## BeOs₃Zr₃Si₂ (101̄2) (#189)
r2SCAN meta-GGA results
work function Φ: 3.76 eV

## BaCu3SbO5 (C2/m)
r2SCAN meta-GGA results
calculated direct gap Eg^dir: 1.01 eV

## HfTe (I41md), (105) surface
r2SCAN meta-GGA results
surface energy: 1.09 J m-2

## Ga₂Te₅ (#87)
r²SCAN+rVV10 results
crystallographic density Dx: 5.87 g cm⁻³
decomposition energy ΔEd (compound minus competing phases): -15 meV per atom
cohesive energy per atom: 2.94 eV/atom
observed: density = 5.85 g/cm³ (tetragonal, single crystal, directly measured density)

## Ca3NbO5 (P21/c)
r2SCAN meta-GGA results
crystallographic density Dx: 4.13 g cm⁻³
cohesive energy per atom: 6.08 eV/atom

## In₂AuZr₂ (#83)
r2SCAN meta-GGA results
magnetization M: 0.00 μ_B/atom

## Y3SnB (Pm-3m)
r²SCAN+rVV10 results
compression modulus: 71 GPa

## FeSe2 (Pa-3), (100) surface, no spin
r²SCAN+rVV10 results
valence band maximum below the vacuum level: 5.16 eV

## AlGaAg₂Te₄ (#82)
the RPA on formation and cohesion (on r²SCAN's orbitals) results
formation energy from exact exchange plus RPA correlation (EXX+RPA): -0.41 eV/atom
atomisation energy per atom within the random phase approximation (RPA): 2.94 eV/atom

## LaTa5N4 (P63/mmc)
r2SCAN meta-GGA results
magnetization M: 0.00 μ_B/atom

## D022 Pd₃V (116) (#139)
r2SCAN meta-GGA results
work function Φ: 4.46 eV

## Cu₃GdO₃ (#167)
r2SCAN meta-GGA results
crystallographic density Dx: 7.05 g cm⁻³
decomposition energy ΔEd (compound minus competing phases): 97 meV per atom
cohesive energy per atom: 5.02 eV/atom